Calculations on CaMo<sub>6</sub>Se<sub>4</sub>S<sub>4</sub> in P1, no. 1 with r²SCAN yield a bare plasma frequency ω<sub>pl</sub> of 0.69 eV, an rms Fermi velocity ⟨v_F²⟩^(1/2) of 1.34 ×10⁵ m/s, a ρ<sub>0λ</sub> product of 153 ×10⁻¹⁶ Ω m², a smallest principal plasma frequency of 0.56 eV, a maximum plasma frequency of 0.83 eV and a product of resistivity and electron mean free path along the most favourable axis of 109 ×10⁻¹⁶ Ω m².
Calculations on BaCaMg2Pd in P4/mmm with r²SCAN yield a bare plasma frequency ω<sub>pl</sub> of 3.45 eV, an rms Fermi velocity ⟨v_F²⟩^(1/2) of 4.91 ×10⁵ m/s, a ρ<sub>0λ</sub> product of 21.9 ×10⁻¹⁶ Ω m², a smallest principal plasma frequency of 3.38 eV, a maximum plasma frequency of 3.57 eV and a product of resistivity and electron mean free path along the most favourable axis of 19.6 ×10⁻¹⁶ Ω m².
Calculations on Sr<sub>3</sub>Pt<sub>4</sub>Ge<sub>4</sub> in Immm, no. 71 with r²SCAN yield a bare plasma frequency ω<sub>pl</sub> of 3.80 eV, an rms Fermi velocity ⟨v_F²⟩^(1/2) of 5.54 ×10⁵ m/s, a ρ<sub>0λ</sub> product of 20.1 ×10⁻¹⁶ Ω m², a smallest principal plasma frequency of 2.30 eV, a maximum plasma frequency of 4.60 eV and a product of resistivity and electron mean free path along the most favourable axis of 14.1 ×10⁻¹⁶ Ω m².
With r²SCAN, we obtain for Y<sub>5</sub>Pd<sub>2</sub>Sb in I4/mcm, no. 140 a bare plasma frequency ω<sub>pl</sub> of 1.89 eV, an rms Fermi velocity ⟨v_F²⟩^(1/2) of 2.42 ×10⁵ m/s, a ρ<sub>0λ</sub> product of 35.7 ×10⁻¹⁶ Ω m², a smallest principal plasma frequency of 1.83 eV, a maximum plasma frequency of 2.00 eV and a product of resistivity and electron mean free path along the most favourable axis of 33.2 ×10⁻¹⁶ Ω m².
Calculations on Pd<sub>8</sub>Bi in I4/mmm, no. 139 with r²SCAN yield a bare plasma frequency ω<sub>pl</sub> of 4.40 eV, an rms Fermi velocity ⟨v_F²⟩^(1/2) of 3.33 ×10⁵ m/s, a ρ<sub>0λ</sub> product of 10.2 ×10⁻¹⁶ Ω m², a smallest principal plasma frequency of 4.30 eV, a maximum plasma frequency of 4.59 eV and a product of resistivity and electron mean free path along the most favourable axis of 10.1 ×10⁻¹⁶ Ω m².
With r²SCAN, we obtain for FeNiRh<sub>2</sub> in I4/mmm, no. 139 a bare plasma frequency ω<sub>pl</sub> of 4.05 eV, an rms Fermi velocity ⟨v_F²⟩^(1/2) of 3.58 ×10⁵ m/s, a ρ<sub>0λ</sub> product of 11.7 ×10⁻¹⁶ Ω m², a smallest principal plasma frequency of 3.32 eV, a maximum plasma frequency of 4.37 eV and a product of resistivity and electron mean free path along the most favourable axis of 10.4 ×10⁻¹⁶ Ω m².
Calculations on tin ditelluride (SnTe<sub>2</sub>) in R-3m, no. 166 with r2SCAN+rVV10 yield a bare plasma frequency ω<sub>pl</sub> of 2.72 eV, an rms Fermi velocity ⟨v_F²⟩^(1/2) of 5.41 ×10⁵ m/s, a ρ<sub>0λ</sub> product of 37.2 ×10⁻¹⁶ Ω m², a smallest principal plasma frequency of 2.48 eV, a maximum plasma frequency of 3.15 eV and a product of resistivity and electron mean free path along the most favourable axis of 28.4 ×10⁻¹⁶ Ω m².
Calculations on PdPt<sub>6</sub>Zn<sub>5</sub> in Immm, no. 71 with r²SCAN yield a bare plasma frequency ω<sub>pl</sub> of 5.40 eV, an rms Fermi velocity ⟨v_F²⟩^(1/2) of 6.96 ×10⁵ m/s, a ρ<sub>0λ</sub> product of 12.5 ×10⁻¹⁶ Ω m², a smallest principal plasma frequency of 4.87 eV, a maximum plasma frequency of 5.74 eV and a product of resistivity and electron mean free path along the most favourable axis of 10.7 ×10⁻¹⁶ Ω m².
With r²SCAN, we obtain for Zr3Mn8Al in P3m1 a bare plasma frequency ω<sub>pl</sub> of 1.09 eV, an rms Fermi velocity ⟨v_F²⟩^(1/2) of 1.05 ×10⁵ m/s, a ρ<sub>0λ</sub> product of 49.8 ×10⁻¹⁶ Ω m², a smallest principal plasma frequency of 1.01 eV, a maximum plasma frequency of 1.24 eV and a product of resistivity and electron mean free path along the most favourable axis of 41.4 ×10⁻¹⁶ Ω m².
Calculations on Ni<sub>2</sub>RuInC in P4/mmm, no. 123 with r²SCAN yield a bare plasma frequency ω<sub>pl</sub> of 3.44 eV, an rms Fermi velocity ⟨v_F²⟩^(1/2) of 3.41 ×10⁵ m/s, a ρ<sub>0λ</sub> product of 15.3 ×10⁻¹⁶ Ω m², a smallest principal plasma frequency of 3.09 eV, a maximum plasma frequency of 4.07 eV and a product of resistivity and electron mean free path along the most favourable axis of 10.7 ×10⁻¹⁶ Ω m².
With r²SCAN, we obtain for Cs<sub>2</sub>KZnF<sub>6</sub> in Fm-3m, no. 225 a bare plasma frequency ω<sub>pl</sub> of 0.87 eV, an rms Fermi velocity ⟨v_F²⟩^(1/2) of 0.75 ×10⁵ m/s, a ρ<sub>0λ</sub> product of 51.6 ×10⁻¹⁶ Ω m² and a spin polarization of the current of -100 %.
With r²SCAN, we obtain for Ca<sub>2</sub>RhIn<sub>3</sub> in P6<sub>3</sub>/mmc, no. 194 a bare plasma frequency ω<sub>pl</sub> of 3.79 eV, an rms Fermi velocity ⟨v_F²⟩^(1/2) of 5.20 ×10⁵ m/s, a ρ<sub>0λ</sub> product of 18.6 ×10⁻¹⁶ Ω m², a smallest principal plasma frequency of 3.40 eV, a maximum plasma frequency of 3.98 eV and a product of resistivity and electron mean free path along the most favourable axis of 17.1 ×10⁻¹⁶ Ω m².
Calculations on Ba<sub>2</sub>PdAu<sub>3</sub>Sb<sub>4</sub> in P-4m2, no. 115 with r2SCAN+rVV10 yield a bare plasma frequency ω<sub>pl</sub> of 3.86 eV, an rms Fermi velocity ⟨v_F²⟩^(1/2) of 6.19 ×10⁵ m/s, a ρ<sub>0λ</sub> product of 22.1 ×10⁻¹⁶ Ω m², a smallest principal plasma frequency of 2.53 eV, a maximum plasma frequency of 4.38 eV and a product of resistivity and electron mean free path along the most favourable axis of 17.7 ×10⁻¹⁶ Ω m².
Calculations on Mg<sub>2</sub>Ag<sub>4</sub>ZnGa<sub>2</sub> in C2/m, no. 12 with r²SCAN yield a bare plasma frequency ω<sub>pl</sub> of 6.45 eV, an rms Fermi velocity ⟨v_F²⟩^(1/2) of 10.3 ×10⁵ m/s, a ρ<sub>0λ</sub> product of 13.1 ×10⁻¹⁶ Ω m², a smallest principal plasma frequency of 6.15 eV, a maximum plasma frequency of 6.71 eV and a product of resistivity and electron mean free path along the most favourable axis of 11.8 ×10⁻¹⁶ Ω m².
Calculations on Ti2Au3 in P4/nmm with r²SCAN yield a bare plasma frequency ω<sub>pl</sub> of 2.49 eV, an rms Fermi velocity ⟨v_F²⟩^(1/2) of 3.09 ×10⁵ m/s, a ρ<sub>0λ</sub> product of 26.6 ×10⁻¹⁶ Ω m², a smallest principal plasma frequency of 1.01 eV, a maximum plasma frequency of 2.97 eV and a product of resistivity and electron mean free path along the most favourable axis of 19.0 ×10⁻¹⁶ Ω m².
Calculations on Pd<sub>2</sub>RhTe<sub>6</sub> in C2/m, no. 12 with r2SCAN+rVV10 yield a bare plasma frequency ω<sub>pl</sub> of 3.09 eV, an rms Fermi velocity ⟨v_F²⟩^(1/2) of 4.70 ×10⁵ m/s, a ρ<sub>0λ</sub> product of 25.9 ×10⁻¹⁶ Ω m², a smallest principal plasma frequency of 2.77 eV, a maximum plasma frequency of 3.31 eV and a product of resistivity and electron mean free path along the most favourable axis of 22.4 ×10⁻¹⁶ Ω m².
Calculations on Pr2Sc3Si4 in Pnma with r²SCAN yield a bare plasma frequency ω<sub>pl</sub> of 1.48 eV, an rms Fermi velocity ⟨v_F²⟩^(1/2) of 1.54 ×10⁵ m/s, a ρ<sub>0λ</sub> product of 38.2 ×10⁻¹⁶ Ω m², a smallest principal plasma frequency of 1.34 eV, a maximum plasma frequency of 1.69 eV and a product of resistivity and electron mean free path along the most favourable axis of 30.9 ×10⁻¹⁶ Ω m².
Calculations on Ca<sub>3</sub>SbO<sub>6</sub> in R-3, no. 148 with r²SCAN yield a bare plasma frequency ω<sub>pl</sub> of 1.00 eV, an rms Fermi velocity ⟨v_F²⟩^(1/2) of 0.86 ×10⁵ m/s, a ρ<sub>0λ</sub> product of 44.0 ×10⁻¹⁶ Ω m², a smallest principal plasma frequency of 0.88 eV, a maximum plasma frequency of 1.05 eV and a product of resistivity and electron mean free path along the most favourable axis of 40.2 ×10⁻¹⁶ Ω m².
Calculations on Au3InSb2 in I4/mmm with r²SCAN yield a bare plasma frequency ω<sub>pl</sub> of 7.29 eV, an rms Fermi velocity ⟨v_F²⟩^(1/2) of 11.2 ×10⁵ m/s, a ρ<sub>0λ</sub> product of 11.1 ×10⁻¹⁶ Ω m², a smallest principal plasma frequency of 3.62 eV, a maximum plasma frequency of 8.55 eV and a product of resistivity and electron mean free path along the most favourable axis of 8.26 ×10⁻¹⁶ Ω m².
Calculations on Ca<sub>2</sub>RhAl<sub>3</sub> in P6<sub>3</sub>/mmc, no. 194 with r²SCAN yield a bare plasma frequency ω<sub>pl</sub> of 3.65 eV, an rms Fermi velocity ⟨v_F²⟩^(1/2) of 4.54 ×10⁵ m/s, a ρ<sub>0λ</sub> product of 17.7 ×10⁻¹⁶ Ω m², a smallest principal plasma frequency of 3.06 eV, a maximum plasma frequency of 3.91 eV and a product of resistivity and electron mean free path along the most favourable axis of 15.5 ×10⁻¹⁶ Ω m².
Calculations on MnFe2B4 in Immm with r²SCAN yield a bare plasma frequency ω<sub>pl</sub> of 2.68 eV, an rms Fermi velocity ⟨v_F²⟩^(1/2) of 3.00 ×10⁵ m/s, a ρ<sub>0λ</sub> product of 21.9 ×10⁻¹⁶ Ω m², a smallest principal plasma frequency of 2.01 eV, a maximum plasma frequency of 3.26 eV and a product of resistivity and electron mean free path along the most favourable axis of 15.7 ×10⁻¹⁶ Ω m².
With r²SCAN, we obtain for Ba2Mg4Zn3In in P-4m2 a bare plasma frequency ω<sub>pl</sub> of 3.49 eV, an rms Fermi velocity ⟨v_F²⟩^(1/2) of 4.81 ×10⁵ m/s, a ρ<sub>0λ</sub> product of 21.8 ×10⁻¹⁶ Ω m², a smallest principal plasma frequency of 2.28 eV, a maximum plasma frequency of 3.96 eV and a product of resistivity and electron mean free path along the most favourable axis of 17.4 ×10⁻¹⁶ Ω m².
Calculations on SrFeGa4 in Pmma with r²SCAN yield a bare plasma frequency ω<sub>pl</sub> of 2.64 eV, an rms Fermi velocity ⟨v_F²⟩^(1/2) of 3.70 ×10⁵ m/s, a ρ<sub>0λ</sub> product of 29.5 ×10⁻¹⁶ Ω m², a smallest principal plasma frequency of 1.79 eV, a maximum plasma frequency of 3.03 eV and a product of resistivity and electron mean free path along the most favourable axis of 22.8 ×10⁻¹⁶ Ω m².
Calculations on V<sub>2</sub>Pd<sub>5</sub>Pt<sub>5</sub> in C2/m, no. 12 with r²SCAN yield a bare plasma frequency ω<sub>pl</sub> of 2.27 eV, an rms Fermi velocity ⟨v_F²⟩^(1/2) of 1.69 ×10⁵ m/s, a ρ<sub>0λ</sub> product of 18.2 ×10⁻¹⁶ Ω m², a smallest principal plasma frequency of 1.97 eV, a maximum plasma frequency of 2.49 eV and a product of resistivity and electron mean free path along the most favourable axis of 16.1 ×10⁻¹⁶ Ω m².
With r²SCAN, we obtain for Ta<sub>2</sub>FeRh<sub>9</sub> in P4/mmm, no. 123 a bare plasma frequency ω<sub>pl</sub> of 4.99 eV, an rms Fermi velocity ⟨v_F²⟩^(1/2) of 4.69 ×10⁵ m/s, a ρ<sub>0λ</sub> product of 10.0 ×10⁻¹⁶ Ω m², a smallest principal plasma frequency of 4.24 eV, a maximum plasma frequency of 5.32 eV and a product of resistivity and electron mean free path along the most favourable axis of 8.84 ×10⁻¹⁶ Ω m².
Calculations on SrIrIn in C2/m, no. 12 with r²SCAN yield a bare plasma frequency ω<sub>pl</sub> of 3.75 eV, an rms Fermi velocity ⟨v_F²⟩^(1/2) of 4.47 ×10⁵ m/s, a ρ<sub>0λ</sub> product of 16.9 ×10⁻¹⁶ Ω m², a smallest principal plasma frequency of 2.37 eV, a maximum plasma frequency of 4.67 eV and a product of resistivity and electron mean free path along the most favourable axis of 10.8 ×10⁻¹⁶ Ω m².
Calculations on Sc<sub>2</sub>PtGe in P2<sub>1</sub>/m, no. 11 with r²SCAN yield a bare plasma frequency ω<sub>pl</sub> of 2.04 eV, an rms Fermi velocity ⟨v_F²⟩^(1/2) of 5.10 ×10⁵ m/s, a ρ<sub>0λ</sub> product of 66.2 ×10⁻¹⁶ Ω m², a smallest principal plasma frequency of 0.78 eV, a maximum plasma frequency of 3.23 eV and a product of resistivity and electron mean free path along the most favourable axis of 28.7 ×10⁻¹⁶ Ω m².
With r²SCAN, we obtain for Ag<sub>2</sub>Zn<sub>2</sub>Ga<sub>3</sub> in C2/m, no. 12 a bare plasma frequency ω<sub>pl</sub> of 7.34 eV, an rms Fermi velocity ⟨v_F²⟩^(1/2) of 11.5 ×10⁵ m/s, a ρ<sub>0λ</sub> product of 11.1 ×10⁻¹⁶ Ω m², a smallest principal plasma frequency of 5.60 eV, a maximum plasma frequency of 8.12 eV and a product of resistivity and electron mean free path along the most favourable axis of 9.38 ×10⁻¹⁶ Ω m².
Calculations on Fe4Al11 in P-1 with r²SCAN yield a bare plasma frequency ω<sub>pl</sub> of 2.41 eV, an rms Fermi velocity ⟨v_F²⟩^(1/2) of 4.11 ×10⁵ m/s, a ρ<sub>0λ</sub> product of 39.9 ×10⁻¹⁶ Ω m², a smallest principal plasma frequency of 2.00 eV, a maximum plasma frequency of 2.79 eV and a product of resistivity and electron mean free path along the most favourable axis of 31.6 ×10⁻¹⁶ Ω m².
With r²SCAN, we obtain for TiCoIrGa in F-43m, no. 216 a bare plasma frequency ω<sub>pl</sub> of 3.08 eV, an rms Fermi velocity ⟨v_F²⟩^(1/2) of 4.00 ×10⁵ m/s and a ρ<sub>0λ</sub> product of 21.9 ×10⁻¹⁶ Ω m².
Calculations on Ta4VGe3 in I4/mcm with r²SCAN yield a bare plasma frequency ω<sub>pl</sub> of 2.11 eV, an rms Fermi velocity ⟨v_F²⟩^(1/2) of 2.70 ×10⁵ m/s, a ρ<sub>0λ</sub> product of 35.5 ×10⁻¹⁶ Ω m², a smallest principal plasma frequency of 1.95 eV, a maximum plasma frequency of 2.40 eV and a product of resistivity and electron mean free path along the most favourable axis of 31.7 ×10⁻¹⁶ Ω m².
With r²SCAN, we obtain for SrMgIr<sub>2</sub>Si in P4/nmm, no. 129 a bare plasma frequency ω<sub>pl</sub> of 3.43 eV, an rms Fermi velocity ⟨v_F²⟩^(1/2) of 6.21 ×10⁵ m/s, a ρ<sub>0λ</sub> product of 26.8 ×10⁻¹⁶ Ω m², a smallest principal plasma frequency of 2.57 eV, a maximum plasma frequency of 4.71 eV and a product of resistivity and electron mean free path along the most favourable axis of 15.2 ×10⁻¹⁶ Ω m².